Calculated properties

compound & symmetry & method & result & experimental value \\
\hline
Lu2ScRuC4 & No. 71 & DFT-r2SCAN & site magnetic moment (max.) 0.17 Bohr magnetons; volume magnetization μ_0M 0.00 T; Fermi-level spin polarization magnitude 0.0 %; energy by which FM order is favored over the best competing order -1 meV per magnetic atom & - \\
LiMnSb & No. 129 & r2SCAN+rVV10 & mass per unit volume 4.58 g cm⁻³; energy above the lowest-energy combination of other phases -34 meV per atom; E_coh per atom 3.10 eV atom⁻¹ & - \\
palladium bromide & No. 58 & r2SCAN+rVV10 & mass per unit volume 5.59 g cm⁻³; E_coh per atom 2.84 eV atom⁻¹ & PdBr2 (P21/c): cohesive energy = 2.47 eV per atom (heats of formation); PdBr2 (monoclinic, P21/c): density = 5.173 g/cm³ (289 K) \\
LiCuSb & No. 216 & DFT-PBEsol & mass per unit volume 6.01 g cm⁻³; DOS at E_F 0.37 per eV per atom & - \\